α-In2Se3-like monolayer Ga2Se3, at -1% biaxial strain, relaxed from a polar start, fourfold metal below and sixfold above
functional: HSE06 on r²SCAN+rVV10 geometries
remark: not checked against measurements
out-of-plane dipole moment per unit area P_2D (positive upward): -12.02 pC/m
change in electrostatic potential from the vacuum below to the vacuum above: -1.358 V

an α-In2Se3-type monolayer of In2S3, at +1% biaxial strain, relaxed from a polar start, fourfold metal below and sixfold above
functional: HSE06 on r²SCAN+rVV10 geometries
remark: not checked against measurements
out-of-plane dipole moment per unit area P_2D (positive upward): -14.81 pC/m
change in electrostatic potential from the vacuum below to the vacuum above: -1.673 V

α-In2Se3-like monolayer Ga2S3, at -1% biaxial strain, relaxed from a polar start, fourfold metal below and sixfold above
functional: HSE06 on r²SCAN+rVV10 geometries
remark: not checked against measurements
out-of-plane dipole moment per unit area P_2D (positive upward): -15.00 pC/m
change in electrostatic potential from the vacuum below to the vacuum above: -1.694 V